{"formula": "trigonal GaAl3As3Sb", "sg": "P3m1", "case": "(11-20) face, 10.2 Å thick film", "xc": "DFT-r2SCAN", "EA [eV]": 3.86}
{"formula": "YMn6Ge6", "sg": "P6/mmm", "case": "(10-11) surface, 3.9 Å film", "xc": "SevenNet-l3i5 (machine-learned potential)", "surface energy per unit area [J m⁻²]": 1.26}
{"formula": "ZrPS", "sg": "P4/nmm", "case": "(100) surface, 7.1 Å film", "xc": "mBEEF", "ionization potential (IP) [eV]": 4.98}
{"formula": "monoclinic Mg2Zn5Hg3S6Se4", "sg": "C2", "xc": "DFT-r2SCAN", "hole conductivity effective mass (directional harmonic mean) [m₀]": 0.365, "formation energy referenced to the I-4m2 phases of MgZn4S3Se2 and MgHg4S3Se2 [meV atom⁻¹]": 1.490}
{"formula": "orthorhombic Pt2GeBi", "sg": "Pbcm", "xc": "PET-MAD-S 1.6 (machine-learned potential)", "lowest q = 0 optical phonon frequency ν_opt (minus sign if imaginary) [cm^-1]": 36.59}
{"formula": "orthorhombic Pb4SnS3Se2", "sg": "Imm2", "xc": "GW (G0W0 from r²SCAN)", "computed largest energy gap near the Fermi level [eV]": 0.362, "computed HOMO-LUMO gap [eV]": 0.362}
{"formula": "monoclinic SnGe3Se3Te", "sg": "Cm", "case": "(0 1 0) face, 10.1 Å thick film", "xc": "rSCAN", "EA [eV]": 4.09}
{"formula": "monoclinic ScAg3P2O8", "sg": "C2/m", "xc": "DFT-r2SCAN", "ΔE_f [eV per atom]": -2.09}
{"formula": "orthorhombic EuCl2", "sg": "Pnma", "case": "neutral v_Cl (12-fold site), 24-atom simulation cell", "xc": "DD-r²SCANH", "computed largest energy gap near the Fermi level [eV]": 2.276, "computed HOMO-LUMO gap [eV]": 2.276, "net magnetic moment of the simulation cell (spin only) [μB]": 57, "largest single-site spin moment (m_max) [μB]": 7.000}
{"formula": "tetragonal TiRuAl5", "sg": "P4/mmm", "xc": "AM05", "DOS near E_F (about ±0.4 eV) [states/eV per atom]": 0.443}
{"formula": "cubic IrAsSe", "sg": "P213", "xc": "MS2", "mean atomic volume [Å^3/atom]": 17.4}
{"formula": "tetragonal SrMgIn3", "sg": "I-4m2", "case": "(1 0 0) face, 9.3 Å thick film", "xc": "optB86b-vdW", "vacuum work function [eV]": 3.75}
{"formula": "rhombohedral ordered Zn0.75Cd0.25O2", "sg": "R-3", "xc": "DFT-PBEsol", "static relative permittivity": 10.7}
{"formula": "hexagonal La5ZnPb3", "sg": "P63/mcm", "xc": "DFT-r2SCAN", "bulk modulus B_0 [GPa]": 49}
{"formula": "orthorhombic Cu2ZnGeTe2Se2", "sg": "Fmm2", "xc": "vdW-DF3-opt2", "DOS near E_F (about ±0.4 eV) [states/eV per atom]": 0.191}
{"formula": "trigonal In2CuAu3Sn3", "sg": "P3m1", "case": "neutral v_In (4-fold site), 36-atom simulation cell", "xc": "DFT-r2SCAN", "DOS near E_F (about ±0.4 eV) [states/eV per atom]": 0.356}
{"formula": "monoclinic Co3RuNi4Si4", "sg": "Pm", "xc": "DFT-r2SCAN", "ΔE_f [eV per atom]": -0.44}
{"formula": "tetragonal Pd5Au2Te", "sg": "I4/mmm", "xc": "DFT-r2SCAN", "lattice parameter along the a axis [angstrom]": 4.126, "cell parameter along the c axis [angstrom]": 15.38, "mass per unit volume [g cm⁻³]": 13.37, "average nearest-neighbor distance [angstrom]": 2.811, "closest atom–atom distance [angstrom]": 2.806}
{"formula": "monoclinic Na2MnSiO4", "sg": "Pc", "case": "neutral v_Na (site 2 of 2), 32-atom supercell, elemental reference states", "xc": "DFT-HSE06", "remark": "doubtful: it includes the strain energy of another functional's geometry", "defect formation enthalpy ΔH_f [eV]": 3.72}
{"formula": "trigonal Ag2CrO2", "sg": "P-3m1", "case": "(10-10) face, 7.6 Å thick film", "xc": "CHGNet 0.3.0 (machine-learned potential)", "surface energy per unit area [J m⁻²]": 0.73}
{"formula": "CdBi2", "sg": "I4122", "xc": "SOGGA", "remark": "doubtful", "DOS near E_F (about ±0.4 eV) [states/eV per atom]": 0.317}
{"formula": "tetragonal ordered SnAs0.8P0.2", "sg": "I4/mmm", "case": "(1 0 0) face, 8.0 Å thick film", "xc": "HISS", "remark": "doubtful", "DOS near E_F (about ±0.2 eV) [states/eV per atom]": 0.283}
{"formula": "monoclinic ordered Sn0.4Ge0.6", "sg": "C2", "case": "Mn_Sn (next to 2 Ge and 2 Sn), 1 out of 12", "xc": "DFT-PBEsol", "substitution energy [eV]": 1.90}
{"formula": "KRh2P2", "sg": "I4/mmm", "case": "(101) surface, 11.1 Å film", "xc": "r²SCAN+SOC", "surface energy per unit area [J m⁻²]": 1.03}